First-principles data

With TASK, we obtain for oxygen vacancy near the a-HfO2/a-In3GaZn2O8 interface (0.1 Å from interface 1 in a-HfO2, coordinated by 2 Hf and 1 Zn) (remark: one site in one model; shallow levels aren't counted; a lower structure may be missing) a Fermi-level-independent charge state in the band gap of amorphous In3GaZn2O8 of 2 e. Calculations on near-interface Y_Al in an a-Al2O3/a-In3GaZn2O8 stack (layer: amorphous In3GaZn2O8, distance from interface 1: 0.5 Å, bonded atoms: 5 O) with HISS (remark: one site in one model; shallow levels aren't counted) yield a Fermi-level-independent charge state in the band gap of amorphous In3GaZn2O8 of 0.00 e.